| Formula | Symmetry | System | Theory | Remark | Result | expt. |
|---|---|---|---|---|---|---|
| cesium monoxide (Cs2O) | Pnnm | - | HSE06 | - | calculated band gap 2.07 eV | Cs2O (R-3m): band gap 2.0 eV |
| chalcopyrite As2BeSi | I-42d | - | an optimally tuned hybrid (PBE-based) | - | tuned short-range Hartree–Fock exchange fraction 27.4 %; WF spread Ω for the orbital used to tune the hybrid 2.87 Å² | - |
| La3SSc | P4/nmm | - | r2SCAN+rVV10 | - | G 21 GPa; Young's modulus 55 GPa | - |
| AlCo3Nb20Pt6 | Pm | - | r2SCAN | - | crystal density 10.82 g/cm³; decomposition energy ΔEd (compound minus competing phases) 28 meV per atom; total density of states (TDOS) at EF 0.75 per eV per atom | - |
| pyrite-type rhodium ditelluride | - | - | r2SCAN+rVV10 | - | ΔEf -0.45 eV/atom | - |
| FeNi2Pd3 | Cmmm | neutral Fe-site vacancy, under iron-rich conditions | r2SCAN | - | E_form 1.40 eV | - |
| MgN4Re2 | P-3m1 | - | HSE06 | - | calculated band gap 0.00 eV | - |
| Ba3BeO5 | P2_1 | - | a learned potential, on slabs that it relaxed and DFT didn't | - | average surface energy of the equilibrium crystal shape from slabs relaxed with a machine-learned potential rather than DFT 0.61 J m⁻²; surface area share of the dominant form in the equilibrium morphology (slabs relaxed by ML potential, not DFT) 28 %; Wulff shape flatness (MLIP-relaxed slabs, no DFT relaxation) 1.36; equilibrium crystal shape (ECS) elongation from MLFF-relaxed slabs without DFT relaxation 1.41; Wulff shape sphericity (MLIP-relaxed slabs, no DFT relaxation) 0.87 | - |
| Mg5Zn2NiO8 | P4/mmm | - | r2SCAN+U | - | crystal density 4.85 g/cm³; decomposition energy ΔEd (compound minus competing phases) 25 meV per atom | - |
| Be2MgO8P2 | R3 | - | r2SCAN | - | bulk modulus B 95 GPa | - |
| N3Sr2Ta (101) surface | Cmcm | - | r2SCAN | - | VBM depth below vacuum 2.49 eV | - |
| AlC2ClNb2Sc2 | P-6m2 | - | r2SCAN | - | contribution of {0001} to the surface area of the equilibrium crystal shape (ECS) 64 % | - |
| CdMg5O6 | C2/m | - | r2SCAN | - | G 108 GPa; Young's modulus 265 GPa | - |
| wadeite-type HfK2O9Si3 | - | - | HSE06 | - | calculated min. direct gap 6.85 eV | - |
| ordered GeTe0.4S1.6 (100) surface | P-4 | - | r2SCAN | - | surface formation energy 0.35 J m⁻² | - |
| Sc7GeN5 | P4mm | - | a learned potential, on a structure that the potential relaxed and DFT didn't | - | mean atomic volume of the structure optimised with a machine-learned potential and not with DFT 13.67 Å³/atom; MLIP formation energy (MLIP-relaxed structure, no DFT relaxation) -1.640 eV/atom; ML-potential decomposition energy (negative if stable, structure relaxed by the potential and not by DFT) 180 meV per atom | - |
| Zn2AuRe2SbO14 | P-31c | - | r2SCAN+rVV10 | - | crystal density 6.51 g/cm³; decomposition energy ΔEd (compound minus competing phases) 75 meV per atom; cohesive energy Ec 4.67 eV/atom | - |
| Er4Ir3Pt9 | Pm-3m | - | r2SCAN | - | crystal density 18.77 g/cm³; decomposition energy ΔEd (compound minus competing phases) 52 meV per atom; total density of states (TDOS) at EF 0.71 per eV per atom | - |
| barium zinc oxysulfide (BaZnOS) | Cmcm | - | HSE06 | - | ΔEf -1.93 eV/atom | - |
| Mg15BeO16 | F-43m | - | LDA | - | atomic volume 9.0 Å³/atom | - |
| GaTaTe2 | P-6m2 | - | r2SCAN | - | crystal density 8.54 g/cm³; decomposition energy ΔEd (compound minus competing phases) 298 meV per atom; cohesive energy Ec 3.98 eV/atom; total density of states (TDOS) at EF 0.24 per eV per atom | - |
| Al13Ga8Li8Mg2N31SiSr8 | P1 | - | r2SCAN | - | decomposition energy ΔEd (compound minus competing phases) 40 meV per atom | - |
| BaBiSn2 (112) surface | P4/mmm | - | r2SCAN+rVV10 | perhaps lowered by a distortion | surface formation energy 0.39 J m⁻² | - |
| AlC3LaN6 | R3c | - | HSE06 | - | calculated min. direct gap 4.79 eV | - |